crystal  symmetry  theory  ratio of absorption cross-section to particle volume for a small sphere suspended in water at wavelengths of 400 to 700 nm [μm²/μm³]  ratio of absorption cross-section to particle volume for a small sphere suspended in water at wavelengths of 700 to 1350 nm [μm²/μm³]
Sr2Ni5Si4  C2/m  r²SCAN  26  6.8
Sr2ZrNbO6  Fm-3m  r²SCAN  2.9  37
La2CF  R-3m  r²SCAN  14  20
Nb12Ga3Si  Pmmm  r²SCAN  11  4.6